First-principles data

formula, symmetry, theory, result
InZn2Ti2, Cmmm, r²SCAN, "real dielectric function ε_1(633 nm) -1.2; optical dielectric constant (imaginary part, 633 nm) 19"
Al2Fe5, R-3m, r²SCAN, average volume per atom 12 Å³/atom
GaIn6Mg2, C2/m, r²SCAN, 450 nm reflectance 90 %; 550 nm reflectance 90 %; 633 nm reflectance 90 %; 650 nm reflectance 90 %
Sr2Mg5Ag4, Immm, r²SCAN, zz component of the Sr electric-field-gradient tensor in its principal axis system 4.54 ×10²¹ V/m²; Sr quadrupolar asymmetry parameter η_Q 0.27; size of the Sr NMR quadrupolar coupling C_Q 33.5 MHz; highest Sr NQR frequency 5.54 MHz; zz component of the Ag electric-field-gradient tensor in its principal axis system -2.48 ×10²¹ V/m²; Ag quadrupolar asymmetry parameter η_Q 0.23
NiNdGe3, Cmmm, r²SCAN, distance between the nearest nickel and germanium atoms 2.34 Å; distance between the nearest neodymium and germanium atoms 3.11 Å
BaO2, C2/c, r2SCAN + spin-orbit coupling, valence-band spin-splitting energy 0.00 meV; valence-band spin-splitting constant 0.00 eV Å; spin splitting Δ_CB 0.00 meV; spin-splitting parameter α of the conduction band 0.00 eV Å
Au2Rb4ICl, P2/m, r2SCAN+rVV10 shifted to the HSE06 gap, long-wavelength index of refraction 1.88; optical permittivity ε_opt 3.55; real part of the complex refractive index at 589 nm 1.99; long-wavelength refractive-index anisotropy 0.021; refractive-index anisotropy at 589 nm 0.044; Abbe's number 11
IrRh2, P-3m1, r²SCAN, formation energy from the elements 0.0 eV atom⁻¹